Computed values

| Crystal | Symmetry | Functional | V/N [A^3/atom] |
|---|---|---|---|
| PbF3 (lead fluoride) | Fm-3m, cubic | PET-MAD-S 1.6 (machine-learned potential) | 23.1 |